Relaxed structures from a DFT study of an Al vacancy near the interface of SiO2 on the polar faces of Al0.25Ga0.75N

They can include metastable forms and reference structures, such as a clean host or a free molecule. Learned potentials proposed many of the starting structures, and made any amorphous part.

A periodic cell (Al19Ga59H6N75O73Si33, charge -3), relaxed in r2SCAN:
265
Lattice="11.4786 0 0 -0.4415 11.4701 0 0.8757 -0.6175 24.9292" pbc="T T T"
N 2.327 8.823 0.44
N 8.502 7.166 0.505
N 4.637 11.04 0.585
N 9.431 4.138 0.655
N 6.255 4.881 0.745
N 3.326 5.693 0.715
N 0.178 6.427 0.682
N 5.432 7.921 0.7
N 1.9 0.41 0.835
N 7.252 1.891 0.839
N 1.055 3.376 0.824
N 10.776 9.551 0.812
N 7.805 10.31 0.848
N 10.399 1.118 0.901
N 4.154 2.67 0.918
Ga 10.324 7.704 1.236
Ga 3.763 0.828 1.331
Ga 11.18 4.684 1.341
Ga 8.056 5.381 1.253
Ga 1.942 7.014 1.268
Ga 4.118 9.284 1.291
Al 1.074 10.056 1.272
Ga 6.806 0.077 1.362
Ga 9.038 2.376 1.403
Ga 2.812 3.946 1.421
Al 5.042 6.17 1.415
Ga 7.219 8.504 1.362
Al 9.516 10.84 1.435
Al 0.618 1.642 1.454
Ga 5.926 3.143 1.488
N 8.077 5.426 3.217
N 2.004 6.989 3.209
N 10.324 7.714 3.192
N 1.128 9.985 3.158
N 6.804 0.079 3.277
N 3.749 0.842 3.265
N 0.655 1.637 3.304
N 9.01 2.393 3.332
N 2.838 3.975 3.336
N 11.205 4.677 3.269
N 5.044 6.216 3.312
N 7.175 8.47 3.303
N 4.14 9.208 3.264
N 9.492 10.79 3.289
N 5.937 3.178 3.384
Ga 1.983 0.311 3.881
Ga 10.363 1.113 3.939
Ga 9.435 4.193 3.931
Al 6.365 4.942 3.903
Al 3.278 5.732 3.891
Ga 0.215 6.472 3.89
Ga 8.571 7.2 3.873
Al 2.394 8.748 3.921
Ga 10.833 9.497 3.88
Ga 7.701 10.288 3.899
Ga 7.24 1.851 3.972
Ga 4.151 2.628 3.962
Ga 1.065 3.421 3.952
Ga 4.596 11.006 4.01
Al 5.429 7.999 4.054
N 2.2 8.652 5.713
N 1.97 0.337 5.809
N 6.418 4.878 5.772
N 3.242 5.728 5.769
N 0.225 6.389 5.844
N 8.656 7.191 5.797
N 10.784 9.522 5.812
N 7.691 10.335 5.829
N 10.371 1.116 5.864
N 7.286 1.847 5.891
N 4.137 2.679 5.885
N 1.028 3.426 5.875
N 9.498 4.201 5.866
N 4.697 11.209 5.853
N 5.581 7.897 5.967
Ga 5.048 6.091 6.387
Al 1.969 7 6.403
Ga 10.405 7.726 6.449
Ga 7.368 8.507 6.37
Ga 1.138 9.997 6.429
Al 6.803 0.092 6.454
Ga 3.752 0.814 6.461
Ga 0.675 1.604 6.479
Ga 9.037 2.401 6.462
Ga 5.946 3.131 6.486
Ga 2.806 3.958 6.465
Al 11.227 4.676 6.469
Ga 8.131 5.448 6.508
Ga 9.479 10.787 6.455
Al 5.429 8.057 8.102
N 6.843 0.131 8.349
N 1.982 6.967 8.317
N 7.248 8.501 8.319
N 3.69 0.909 8.422
N 0.7 1.578 8.422
N 9.03 2.402 8.38
N 5.909 3.226 8.442
N 2.843 3.936 8.401
N 11.231 4.664 8.355
N 5.091 6.203 8.362
N 10.339 7.754 8.397
N 1.117 10.103 8.403
N 9.487 10.775 8.396
N 8.075 5.448 8.461
Al 4.149 2.685 8.933
Ga 2.403 8.767 8.918
N 4.26 9.227 8.869
Ga 4.627 11.111 8.938
Ga 10.361 1.12 8.963
Ga 7.26 1.916 9.031
Ga 9.461 4.178 9.035
Ga 3.337 5.719 9.032
Ga 0.191 6.463 8.962
Ga 10.851 9.523 9.045
Ga 7.678 10.264 8.973
Al 1.998 0.356 9.073
Ga 1.079 3.387 9.062
Al 6.343 4.982 9.122
Ga 8.542 7.258 9.09
N 4.118 2.716 10.772
Al 4.295 9.179 10.849
N 10.346 1.131 10.875
N 9.485 4.103 10.949
N 0.25 6.484 10.889
N 2.442 8.709 10.931
N 7.732 10.266 10.902
N 2.018 0.374 11.027
N 7.308 1.913 10.98
N 1.031 3.296 11.013
N 3.275 5.726 11.016
N 8.616 7.24 11.028
N 10.9 9.56 11.033
N 4.628 11.068 10.957
N 6.352 4.919 11.092
Al 1.973 6.984 11.244
Ga 9.498 10.8 11.327
N 5.513 7.997 11.432
Ga 6.844 0.098 11.53
Ga 3.845 0.958 11.463
Ga 11.255 4.681 11.533
Al 0.588 1.515 11.616
Al 9.059 2.364 11.581
Ga 5.856 3.075 11.557
Ga 2.807 3.901 11.642
Ga 8.192 5.416 11.63
Ga 10.397 7.746 11.718
Ga 1.242 10.023 11.724
Ga 7.28 8.51 11.75
Ga 5.043 6.242 11.865
O 5.07 2.005 13.031
O 11.66 0.935 13.223
H 2.808 3.832 13.168
H 10.58 7.838 13.233
O 7.009 -0.04 13.303
O 9.305 2.116 13.279
O 11.371 5.125 13.294
O 8.666 5.273 13.378
O 7.701 8.955 13.494
O 1.742 9.771 13.478
O 4.912 5.934 13.706
Si 10.262 1.066 14.047
Si 7.496 10.415 14.123
Si 10.052 5.27 14.186
O 9.033 11.086 14.158
O 3.233 7.776 14.521
Si 5.159 2.316 14.624
Si 2.706 9.311 14.664
O 4.034 10.256 14.721
O 6.351 3.441 14.759
Si 4.05 6.437 14.956
O 3.702 2.825 15.14
O 10.05 6.593 15.173
O 10.096 4.074 15.277
O 2.885 5.344 15.334
O 6.641 10.349 15.537
O 5.529 1.052 15.556
O 10.64 1.54 15.557
O 1.107 3.333 15.738
Si 5.125 10.911 15.726
Si 2.647 3.829 15.838
O 7.675 5.657 15.874
Si 7.051 4.14 16.037
Si 11.024 3.032 16.05
O 1.949 9.403 16.098
Si 8.889 6.707 16.266
O 4.933 6.686 16.363
O 8.576 8.299 16.52
O 8.06 3.084 16.733
O 10.892 9.648 16.665
O 5.841 4.346 17.107
O 4.618 10.546 17.233
Si 0.893 9.347 17.285
Si 9.423 9.431 17.32
O 2.943 3.795 17.415
O 8.564 10.792 17.55
O 10.545 3.124 17.622
Si 5.492 5.832 17.649
O 9.378 6.204 17.737
O 0.918 7.886 18.03
Si 8.976 3.012 18.07
O 1.299 10.502 18.374
O 6.829 6.33 18.489
O 4.319 5.654 18.749
O 8.735 1.614 18.833
Si 3.078 4.607 18.778
O 9.8 8.976 18.842
Si 4.78 10.996 18.77
Si 8.354 0.052 18.863
Si 8.335 5.814 18.913
O 6.775 -0.124 18.978
O 4.381 0.898 19.033
O 8.473 4.199 19.076
O 1.759 5.508 19.055
Si 1.302 7.03 19.358
O 4.32 9.754 19.735
O 3.335 3.418 19.834
Si 1.584 -0.383 19.882
O 2.054 1.156 20.064
Si 3.544 1.835 20.074
O 2.54 7.793 20.06
Si 9.833 9.881 20.193
O 8.524 10.816 20.198
O 8.816 6.517 20.283
O 11.077 10.906 20.309
O 11.5 6.869 20.351
Si 3.209 9.104 20.731
O 2.055 10.23 20.902
Si 10.088 7.135 21.077
O 9.907 8.731 21.309
O 4.401 1.856 21.437
O 5.827 -0.297 22.073
O 3.667 8.653 22.227
Si 5.284 1.126 22.558
O 10.049 6.455 22.568
O 5.368 4.17 23.212
O 11.482 4.293 23.238
O 1.6 7.292 23.221
O 6.156 8.613 23.153
O 6.474 1.921 23.325
O 10.255 1.909 23.333
O 2.779 4.677 23.337
O 1.57 0.839 23.443
O 8.79 4.064 23.361
O 7.396 6.234 23.42
O 4.688 6.592 23.538
Ga 6.023 10.347 23.549
O 8.213 -0.584 23.558
O 8.723 8.32 23.585
Si 2.742 8.358 23.559
O 10.34 10.334 23.59
O 4.145 0.644 23.68
Ga 7.031 3.701 23.736
Ga 1.216 5.556 23.677
Si 8.942 6.74 23.717
O 2.04 9.839 23.666
Si 10.233 3.448 23.775
Ga 11.308 0.572 23.867
Si 4.228 5.053 23.855
Si 6.152 7.226 23.864
Si 2.743 -0.072 24.014
Si 8.875 9.846 24.014
H 8.094 1.237 24.744
H 1.961 2.752 24.729
H 11.594 9.021 24.722
H 5.11 2.086 24.834

A periodic cell (Al19Ga59H6N75O73Si33, charge -3), relaxed in r2SCAN:
265
Lattice="11.4786 0 0 -0.4415 11.4701 0 0.8757 -0.6175 24.9292" pbc="T T T"
N 2.286 8.831 0.413
N 8.489 7.17 0.468
N 9.399 4.143 0.647
N 4.617 11.051 0.557
N 6.236 4.88 0.711
N 3.289 5.701 0.685
N 0.151 6.431 0.673
N 5.416 7.921 0.653
N 1.867 0.403 0.838
N 7.224 1.897 0.832
N 1.026 3.379 0.828
N 10.747 9.557 0.813
N 7.784 10.32 0.807
N 10.37 1.123 0.903
N 4.126 2.685 0.92
Ga 8.027 5.393 1.244
Ga 10.291 7.705 1.231
Ga 4.087 9.288 1.21
Ga 6.789 0.081 1.338
Ga 3.735 0.839 1.307
Ga 11.147 4.687 1.337
Ga 1.912 7.015 1.255
Ga 7.213 8.509 1.302
Al 1.041 10.055 1.282
Ga 9.007 2.384 1.403
Ga 2.781 3.959 1.421
Al 5.013 6.16 1.361
Al 9.481 10.845 1.431
Al 0.588 1.644 1.461
Ga 5.903 3.156 1.487
N 8.031 5.433 3.204
N 5.001 6.205 3.241
N 1.964 7 3.212
N 10.274 7.713 3.186
N 7.155 8.476 3.224
N 4.097 9.219 3.181
N 1.09 9.977 3.176
N 6.772 0.087 3.261
N 3.714 0.851 3.256
N 0.62 1.633 3.311
N 8.97 2.396 3.33
N 2.802 3.986 3.335
N 11.163 4.68 3.265
N 9.442 10.787 3.285
N 5.902 3.194 3.382
Ga 1.947 0.316 3.894
Ga 10.316 1.111 3.945
Ga 9.384 4.201 3.934
Al 6.316 4.965 3.917
Al 3.256 5.74 3.905
Ga 0.159 6.473 3.886
Ga 8.51 7.207 3.885
Al 5.417 7.976 3.864
Al 2.37 8.746 3.866
Ga 10.771 9.493 3.878
Ga 7.653 10.27 3.915
Ga 4.571 11.021 3.905
Ga 7.202 1.866 3.976
Ga 4.118 2.647 3.961
Ga 1.028 3.428 3.956
N 5.402 8.022 5.736
N 1.937 0.327 5.822
N 6.336 4.956 5.778
N 3.209 5.748 5.772
N 0.178 6.438 5.837
N 8.524 7.218 5.798
N 2.376 8.717 5.751
N 10.758 9.502 5.807
N 7.614 10.319 5.83
N 4.602 11.025 5.827
N 10.311 1.101 5.861
N 7.187 1.836 5.893
N 4.109 2.646 5.882
N 0.99 3.434 5.87
N 9.44 4.201 5.863
Al 1.93 6.975 6.428
Al 4.127 9.258 6.442
Al 6.757 0.075 6.484
Ga 3.707 0.825 6.512
Ga 0.611 1.611 6.481
Ga 8.972 2.389 6.474
Ga 5.895 3.199 6.52
Ga 2.784 3.97 6.483
Al 11.177 4.686 6.464
Ga 8.063 5.462 6.528
Ga 5.007 6.249 6.546
Ga 10.277 7.726 6.477
Ga 7.16 8.491 6.516
Ga 1.059 10.002 6.472
Ga 9.404 10.763 6.477
N 3.997 9.403 8.223
N 11.173 4.649 8.34
N 1.928 6.948 8.323
N 7.324 8.509 8.35
N 6.754 0.092 8.37
N 0.632 1.571 8.411
N 8.973 2.378 8.386
N 2.773 3.902 8.404
N 5.019 6.003 8.384
N 10.296 7.73 8.407
N 1.017 10.077 8.417
N 9.427 10.787 8.403
N 3.65 0.917 8.453
N 5.883 3.172 8.463
N 8.035 5.421 8.47
Al 4.109 2.692 8.948
Ga 0.132 6.449 8.941
Ga 2.425 8.757 8.907
Al 1.934 0.343 9.015
Ga 10.303 1.099 8.978
Ga 7.201 1.867 9.039
Ga 1.027 3.379 9.042
Ga 9.401 4.165 9.031
Ga 3.326 5.698 9.032
Ga 10.75 9.51 9.041
Ga 7.607 10.211 8.995
Ga 4.556 10.974 9.006
Al 6.292 4.96 9.131
Ga 8.455 7.253 9.106
N 4.076 2.714 10.801
N 10.29 1.112 10.896
N 9.426 4.097 10.95
N 0.159 6.47 10.871
N 2.368 8.68 10.855
N 7.652 10.261 10.933
N 1.941 0.36 10.97
N 7.254 1.891 10.993
N 0.984 3.295 10.99
N 3.212 5.704 11.044
N 4.519 11 11.025
N 6.304 4.93 11.126
Al 1.893 6.943 11.148
N 8.514 7.238 11.067
N 10.808 9.554 11.057
Ga 3.753 0.949 11.362
Ga 9.401 10.797 11.427
Ga 6.77 0.087 11.542
Ga 11.198 4.667 11.519
Ga 1.165 10.01 11.542
Al 0.54 1.533 11.568
Al 9.007 2.362 11.573
Ga 5.822 3.085 11.589
Ga 2.746 3.894 11.669
Ga 8.142 5.41 11.668
Ga 10.308 7.726 11.725
Al 3.966 9.288 11.701
N 5.315 8.09 11.757
Ga 7.153 8.512 11.775
Ga 4.975 6.244 11.893
O 5.16 2.059 13.077
O 2.588 9.734 13.139
O 11.73 1.025 13.218
H 2.731 3.758 13.194
H 10.596 7.823 13.23
O 6.97 -0.089 13.321
O 9.321 2.178 13.277
O 11.384 5.101 13.281
O 8.687 5.264 13.409
O 7.735 8.944 13.506
O 4.899 5.814 13.734
O 9.112 11.103 13.891
Si 10.306 1.123 13.986
Si 7.565 10.423 14.077
Si 10.083 5.25 14.196
Si 5.258 2.335 14.66
O 3.339 7.72 14.689
Si 2.997 9.29 14.671
O 6.451 3.448 14.837
O 4.339 10.136 14.914
Si 4.126 6.337 15.023
O 3.79 2.805 15.183
O 10.104 6.58 15.185
O 10.17 4.066 15.305
O 2.921 5.302 15.427
O 10.637 1.511 15.532
O 5.637 1.072 15.599
O 6.909 10.471 15.59
O 1.177 3.245 15.748
O 1.887 9.535 15.842
Si 5.375 10.957 15.833
Si 2.705 3.769 15.879
Si 11.083 2.989 16.049
O 7.767 5.616 15.958
Si 7.16 4.095 16.125
Si 8.97 6.693 16.304
O 5.057 6.582 16.395
O 8.637 8.284 16.557
O 10.918 9.685 16.67
O 8.173 3.03 16.806
O 5.97 4.274 17.224
Si 0.968 9.402 17.165
O 4.893 10.599 17.343
Si 9.469 9.421 17.365
O 3.007 3.721 17.459
O 10.661 3.08 17.635
Si 5.605 5.772 17.709
O 8.618 10.777 17.659
O 9.489 6.21 17.773
O 1.053 7.945 17.924
Si 9.108 2.989 18.131
O 1.437 10.543 18.248
O 6.93 6.301 18.548
Si 3.141 4.607 18.776
O 4.402 5.629 18.778
Si 5.37 -0.423 18.885
O 8.907 1.611 18.94
Si 8.449 5.808 18.949
O 9.874 8.933 18.866
Si 8.473 0.064 18.989
O 1.836 5.55 18.961
O 4.48 0.927 19.094
O 8.62 4.197 19.119
O 6.895 -0.027 19.183
Si 1.389 7.072 19.271
Si 1.682 -0.359 19.765
O 4.44 9.766 19.78
O 3.373 3.458 19.882
O 2.101 1.189 19.97
O 2.619 7.827 19.998
Si 3.583 1.87 20.082
Si 9.958 9.86 20.2
O 11.18 10.909 20.18
O 8.918 6.538 20.309
O 11.595 6.883 20.279
O 8.646 10.782 20.295
Si 3.273 9.124 20.713
O 2.133 10.27 20.815
Si 10.214 7.14 21.073
O 10.101 8.736 21.332
O 4.357 1.875 21.491
O 5.792 -0.284 22.071
O 3.648 8.663 22.228
Si 5.259 1.133 22.583
O 10.127 6.464 22.571
O 6.158 8.618 23.117
O 5.348 4.16 23.203
O 11.479 4.269 23.238
O 1.561 7.302 23.2
O 6.46 1.916 23.339
O 10.219 1.907 23.33
O 8.778 4.072 23.331
O 2.756 4.7 23.299
O 7.413 6.248 23.369
O 8.202 -0.576 23.523
O 1.553 0.869 23.453
O 4.693 6.586 23.498
O 8.742 8.331 23.529
Si 2.693 8.377 23.538
Ga 6.017 10.35 23.525
O 1.994 9.86 23.63
O 10.335 10.355 23.569
O 4.129 0.636 23.709
Ga 7.02 3.702 23.718
Ga 1.189 5.561 23.665
Si 8.963 6.749 23.673
Si 10.211 3.448 23.766
Si 4.206 5.058 23.823
Si 6.155 7.223 23.815
Ga 11.29 0.589 23.871
Si 2.712 -0.065 24.016
Si 8.869 9.858 23.975
H 8.066 1.253 24.737
H 1.929 2.746 24.733
H 11.57 9.03 24.722
H 5.086 2.113 24.838

A periodic cell (Al19Ga59H6N75O73Si33, charge -2, net moment 1 μB), relaxed in r2SCAN:
265
Lattice="11.4786 0 0 -0.4415 11.4701 0 0.8757 -0.6175 24.9292" pbc="T T T"
N 2.33 8.832 0.442
N 8.517 7.169 0.49
N 4.654 11.057 0.579
N 9.437 4.147 0.661
N 6.267 4.888 0.727
N 3.324 5.709 0.712
N 0.19 6.438 0.695
N 5.444 7.93 0.682
N 7.26 1.898 0.848
N 1.064 3.388 0.83
N 10.789 9.56 0.833
N 7.817 10.327 0.843
N 1.916 0.413 0.856
N 10.409 1.126 0.909
N 4.163 2.684 0.928
Ga 8.062 5.392 1.249
Ga 10.326 7.708 1.233
Ga 4.123 9.297 1.233
Ga 3.78 0.841 1.325
Ga 11.186 4.692 1.339
Ga 1.95 7.028 1.275
Ga 7.244 8.513 1.317
Al 1.087 10.061 1.287
Ga 6.819 0.085 1.357
Ga 9.049 2.387 1.401
Ga 2.818 3.963 1.42
Al 5.05 6.169 1.377
Al 9.523 10.852 1.435
Al 0.627 1.653 1.453
Ga 5.939 3.162 1.484
N 8.081 5.442 3.217
N 2.013 7.022 3.245
N 10.319 7.722 3.197
N 4.147 9.229 3.219
N 1.146 9.983 3.196
N 6.808 0.091 3.294
N 3.77 0.854 3.285
N 0.666 1.649 3.308
N 9.019 2.405 3.333
N 2.847 3.997 3.34
N 11.212 4.69 3.273
N 5.048 6.221 3.266
N 7.195 8.482 3.255
N 9.493 10.798 3.296
N 5.949 3.206 3.384
Ga 1.988 0.332 3.881
Ga 10.369 1.126 3.938
Ga 9.437 4.21 3.932
Al 6.366 4.974 3.913
Al 3.301 5.749 3.907
Ga 0.208 6.482 3.882
Ga 8.563 7.213 3.881
Al 5.455 7.99 3.892
Al 2.431 8.766 3.907
Ga 10.824 9.501 3.87
Ga 7.707 10.281 3.905
Ga 7.251 1.882 3.964
Ga 4.165 2.663 3.95
Ga 1.075 3.438 3.955
Ga 4.612 11.015 3.95
N 1.979 0.349 5.809
N 6.397 4.968 5.779
N 3.265 5.764 5.779
N 0.236 6.454 5.84
N 8.586 7.234 5.814
N 5.45 8.039 5.795
N 2.464 8.751 5.824
N 10.82 9.511 5.806
N 7.679 10.319 5.838
N 10.37 1.116 5.861
N 7.246 1.851 5.883
N 4.165 2.673 5.872
N 1.043 3.45 5.874
N 9.501 4.217 5.867
N 4.647 11.012 5.904
Al 1.985 6.99 6.427
Ga 7.223 8.498 6.435
Al 6.83 0.098 6.464
Ga 3.737 0.866 6.474
Ga 0.668 1.632 6.488
Ga 9.032 2.404 6.464
Ga 5.953 3.205 6.505
Ga 2.831 3.986 6.481
Al 11.238 4.704 6.47
Ga 8.125 5.463 6.525
Ga 5.06 6.228 6.54
Ga 10.355 7.738 6.473
Ga 1.105 10.04 6.463
Ga 9.479 10.782 6.458
Al 4.202 9.254 6.592
N 6.851 0.129 8.339
N 11.242 4.676 8.35
N 1.982 6.979 8.311
N 7.492 8.544 8.325
N 3.68 0.966 8.403
N 0.699 1.587 8.42
N 9.045 2.393 8.376
N 5.942 3.191 8.445
N 2.831 3.94 8.402
N 5.093 6.042 8.388
N 10.357 7.756 8.412
N 1.072 10.127 8.406
N 9.495 10.785 8.387
N 8.101 5.429 8.471
N 4.139 9.372 8.486
Al 4.162 2.725 8.938
Ga 2.366 8.785 8.912
Ga 4.614 11.175 8.932
Ga 10.374 1.118 8.98
Ga 7.278 1.913 9.037
Ga 9.482 4.168 9.037
Ga 3.382 5.731 9.039
Ga 0.213 6.463 8.977
Ga 7.705 10.314 9.019
Al 2.002 0.377 9.075
Ga 1.09 3.395 9.062
Al 6.354 4.964 9.133
Ga 8.595 7.195 9.145
Ga 10.827 9.533 9.083
Al 4.351 9.151 10.703
N 4.145 2.712 10.772
N 10.37 1.12 10.885
N 9.513 4.096 10.946
N 0.281 6.495 10.901
N 2.503 8.713 10.867
N 7.771 10.271 10.927
N 4.653 11.038 10.895
N 2.052 0.376 11.02
N 7.328 1.898 10.984
N 1.054 3.298 11.008
N 3.291 5.721 11.028
N 6.383 4.901 11.108
N 8.652 7.217 11.064
N 10.923 9.562 11.059
Al 2.011 6.991 11.243
N 5.542 7.998 11.362
Ga 9.526 10.805 11.446
Ga 6.86 0.084 11.525
Ga 3.882 0.953 11.474
Ga 11.28 4.681 11.539
Al 0.617 1.522 11.61
Al 9.082 2.361 11.579
Ga 5.878 3.067 11.564
Ga 2.83 3.899 11.646
Ga 8.212 5.392 11.656
Ga 7.3 8.498 11.732
Ga 1.288 10.024 11.705
Ga 5.068 6.241 11.832
Ga 10.429 7.741 11.754
O 5.07 1.941 13.016
O 11.695 0.941 13.216
H 2.832 3.792 13.168
O 6.981 -0.077 13.297
O 9.325 2.12 13.276
O 11.393 5.114 13.297
H 10.616 7.842 13.267
O 8.687 5.221 13.392
O 1.794 9.737 13.442
O 7.691 8.916 13.486
O 4.945 5.943 13.674
Si 10.285 1.06 14.019
O 9.059 11.057 13.991
Si 7.497 10.385 14.092
Si 10.076 5.234 14.196
O 3.229 7.734 14.51
Si 5.165 2.267 14.615
O 6.354 3.4 14.737
Si 2.734 9.277 14.652
O 4.076 10.201 14.721
Si 4.068 6.403 14.933
O 3.708 2.768 15.127
O 10.064 6.561 15.173
O 10.127 4.034 15.277
O 2.915 5.29 15.291
O 10.633 1.487 15.545
O 6.688 10.34 15.53
O 5.548 1.014 15.551
O 1.124 3.272 15.726
Si 5.156 10.875 15.726
Si 2.661 3.785 15.819
O 7.686 5.621 15.863
Si 11.04 2.978 16.048
Si 7.058 4.104 16.018
O 1.953 9.392 16.071
O 4.945 6.652 16.341
Si 8.897 6.674 16.262
O 8.586 8.267 16.513
O 8.071 3.051 16.716
O 10.899 9.62 16.657
O 5.848 4.312 17.086
O 4.648 10.514 17.232
Si 0.906 9.329 17.268
Si 9.433 9.395 17.318
O 2.954 3.772 17.396
O 8.576 10.758 17.549
O 10.556 3.071 17.616
Si 5.505 5.799 17.63
O 9.391 6.173 17.731
O 0.944 7.872 18.018
Si 8.984 2.977 18.058
O 1.312 10.487 18.355
O 6.84 6.295 18.474
O 4.331 5.63 18.73
O 8.738 1.585 18.827
Si 3.089 4.585 18.758
O 9.814 8.942 18.838
Si 4.795 10.97 18.77
Si 8.364 0.022 18.861
Si 8.345 5.781 18.903
O 6.787 -0.155 18.986
O 4.396 0.872 19.038
O 1.771 5.487 19.037
O 8.485 4.167 19.063
Si 1.317 7.009 19.343
O 4.329 9.73 19.735
O 3.345 3.398 19.816
Si 1.591 -0.402 19.863
O 2.061 1.136 20.053
Si 3.549 1.817 20.063
O 2.55 7.763 20.066
Si 9.845 9.857 20.183
O 8.534 10.788 20.196
O 8.826 6.488 20.275
O 11.513 6.849 20.336
O 11.086 10.886 20.292
Si 3.21 9.085 20.722
O 2.055 10.209 20.889
Si 10.1 7.117 21.055
O 9.919 8.711 21.305
O 4.385 1.851 21.444
O 5.831 -0.287 22.064
O 3.663 8.654 22.231
Si 5.284 1.133 22.555
O 10.064 6.45 22.557
O 6.165 8.627 23.148
O 5.368 4.17 23.222
O 1.583 7.309 23.239
O 6.477 1.923 23.326
O 10.256 1.91 23.348
O 11.494 4.293 23.254
O 2.779 4.692 23.333
O 8.8 4.071 23.359
O 7.407 6.241 23.403
O 1.586 0.862 23.476
O 4.698 6.599 23.531
Ga 6.045 10.365 23.527
O 8.234 -0.571 23.553
O 8.735 8.325 23.592
Si 2.732 8.371 23.554
O 10.364 10.336 23.598
O 4.164 0.641 23.698
Ga 7.04 3.701 23.717
Ga 1.218 5.568 23.677
Si 8.957 6.74 23.697
O 2.037 9.853 23.678
Si 10.239 3.453 23.777
Si 4.228 5.064 23.846
Si 6.164 7.232 23.841
Ga 11.32 0.578 23.867
Si 2.756 -0.064 24.027
Si 8.894 9.855 24.004
H 1.968 2.761 24.735
H 11.615 9.035 24.742
H 8.102 1.244 24.753
H 5.12 2.097 24.843
